Calculated properties

Task: estimate the r2SCAN meta-GGA result for LaAg3Al2 [Cmmm].
Answer: B0 90 GPa

Q: What does r2SCAN+U give for KMnCrF₆ [P-31c]?
A: The NN Cr–F separation is 1.92 Å, the NN Mn–F separation is 2.13 Å and the NN K–F separation is 2.66 Å.

Q: What does r2SCAN meta-GGA give for AuInSn [P-1]?
A: The maximum ρλ over the transport axes is 22.2 ×10⁻¹⁶ Ω m².

Q: What does r2SCAN meta-GGA give for TiIrAl [P-62m]?
A: The Ti 3d orbital occupancy per atom is 2.8, the occupied Ti 3d band center relative to the Fermi level is -2.34 eV, the Ir 5d orbital occupancy per atom is 8.0, the occupied Ir 5d band center relative to the Fermi level is -3.55 eV, the Al 3p orbital occupancy per atom is 2.4 and the occupied Al 3p band center relative to the Fermi level is -3.62 eV.

Q: What does r2SCAN meta-GGA give for Ba₂Pd₅Au₅ [Pmmm]?
A: The unscreened Drude plasma frequency ħω_p is 3.80 eV, the smallest principal Drude plasma energy ħω_p is 2.73 eV, the ħω of the lowest plasmon is 23.26 eV, the αs (opaque sample) is 47 %, the luminous transmittance of a 10 nm thick film is 25 % and the bandwidth of hyperbolic dispersion is 0.00 eV.

Q: What does r2SCAN meta-GGA give for CaNi₄Ag [F-43m]?
A: The average on-site plus induced spin moment μs per Ni is 0.46 μ_B.

Task: estimate the r2SCAN meta-GGA result for SrLa₄Pt₄ [I4/m].
Answer: principal EFG component Vzz at the Sr site 7.81 ×10²¹ V/m², asymmetry parameter of the electric field gradient at Sr 0.00, unsigned quadrupole coupling constant (QCC) of Sr 57.6 MHz, highest zero-field quadrupole resonance frequency of the Sr nuclei 9.60 MHz, principal EFG component Vzz at the La site 5.26 ×10²¹ V/m² and asymmetry parameter of the electric field gradient at La 0.09

Task: estimate the r2SCAN meta-GGA result for Ca₄RuAg [C2/c].
Answer: bandwidth of hyperbolic dispersion 0.00 eV and mean ε2 over 800–2500 nm (interband only, no Drude term) 33

Q: What does r2SCAN+U give for Ca₂Mo₃O₈ [P6₃mc]?
A: The elastic constant C11 is 223 GPa, the elastic constant C12 is 132 GPa, the elastic constant C13 is 87.6 GPa, the elastic constant C33 is 123 GPa and the elastic constant C44 is 29.4 GPa.

Task: estimate the r2SCAN meta-GGA result for Zr₃NiIr₂ZnIn₂ [Amm2].
Answer: spectral reflectance R(λ) at 450 nm 52 %, spectral reflectance R(λ) at 550 nm 55 %, spectral reflectance R(λ) at 633 nm 54 % and spectral reflectance R(λ) at 650 nm 54 %

Q: What does r2SCAN meta-GGA give for Sc₄ZrAg₃ [P4/mmm]?
A: The B0 is 76 GPa.

Task: estimate the r2SCAN meta-GGA result for Ni2Co2Te5 [P-1].
Answer: magnetic moment 0.0 Bohr magnetons per atom

Task: estimate the r2SCAN meta-GGA result for CH₃NH₃PoI₃ [Pm].
Answer: NN N–H separation 1.02 Å, NN H–C separation 1.09 Å, NN H–I separation 2.72 Å and NN Po–I separation 3.15 Å

Task: estimate the r2SCAN meta-GGA result for Cu₅Au₂Ga₂ [P-1].
Answer: bandwidth of hyperbolic dispersion 0.00 eV and mean ε2 over 800–2500 nm (interband only, no Drude term) 58

Task: estimate the r2SCAN+rVV10 result for CsBiCuCl₆ [C2].
Answer: effective density of states for holes at T = 300 K 9.1e+20 cm⁻³, splitting between the top valence band and the next same-spin band 0.00 eV and depth of the opposite-spin valence-band top below the VBM 0.01 eV

Q: What does r2SCAN meta-GGA give for Ti₄Cu₂In₅ [P2/m]?
A: The In 5p orbital occupancy per atom is 2.3 and the occupied In 5p band center relative to the Fermi level is -3.22 eV.